Simulation summary

According to LDA + Kubo-Greenwood on PBEsol geometries, a random distribution of Ga on the Al sublattice of Al (Fm-3m) (5.8 defects per 100 lattice sites, static lattice, directionally averaged) (remark: the extrapolation to zero broadening is over 20% unsure) has a residual resistivity of 1.1 μΩ cm and a residual resistivity per defect concentration of 0.19 μΩ cm per % of sites.
According to LDA + Kubo-Greenwood on PBEsol geometries, a random distribution of Hf on the Ru sublattice of Ru (P63/mmc) (3.1 defects per 100 lattice sites, static lattice, directionally averaged) has a residual resistivity of 13.1 μΩ cm and a residual resistivity per defect concentration of 4.2 μΩ cm per % of sites.
At the LDA + Kubo-Greenwood on PBEsol geometries level, randomly placed Hf atoms on Rh sites in Rh (Fm-3m) (12.0 per 100 lattice sites, atoms at rest, averaged over directions) shows a residual resistivity of 38.1 μΩ cm and a residual resistivity per defect concentration of 3.2 μΩ cm per % of sites.
At the LDA + Kubo-Greenwood on PBEsol geometries level, a random distribution of W on the Al sublattice of Al2 Cu1 (I4/mcm) (mean over directions with stationary atoms, defect-to-lattice-site ratio 2.9:100, or 4% of the aluminum positions) shows a residual resistivity of 46.6 μΩ cm and a residual resistivity per defect concentration of 16 μΩ cm per % of sites.